Calculated properties

vdW-DF3-opt1 run on BaBiS2F (P4/nmm), (100) surface, 4.2 Å film (remark: doubtful: it includes the strain energy of another functional's geometry) finished: E_surf = 0.44 J m⁻²
r2SCAN meta-GGA run on Zn3BeSeTe3(010) (Cm, No. 8), film thickness 6.2 Å finished: E_surf = 0.30 J m⁻²
vdW-DF3-opt1 run on Ru3Ir (P63/mmc), (10-10) surface, 9.3 Å film (remark: doubtful: it includes the strain energy of another functional's geometry) finished: E_surf = 3.42 J m⁻²
SevenNet-0+D3(BJ) (machine-learned potential) run on rutile SnO2 (P42/mnm), (101) surface, 10.7 Å film finished: E_surf = 1.61 J m⁻²